When Gd2SeBr2 (R-3m) is calculated with r2SCAN+D4, the largest atomic magnetic moment is 7.07 μ_B, the volume magnetization μ<sub>0M</sub> is 0.00 T, the absolute spin polarisation at the Fermi level is 0.00 % and the magnetic energy difference ΔE = E<sub>other</sub> − E<sub>FM</sub> (lowest-energy other order) is -44 meV per magnetic atom.
When the Hf-Co-Au compound Hf<sub>3</sub>Co<sub>2</sub>Au<sub>3</sub> (P4/mmm) is calculated with r2SCAN, the largest atomic magnetic moment is 1.63 μ_B, the volume magnetization μ<sub>0M</sub> is 0.18 T, the absolute spin polarisation at the Fermi level is 33 % and the magnetic energy difference ΔE = E<sub>other</sub> − E<sub>FM</sub> (lowest-energy other order) is 21 meV per magnetic atom.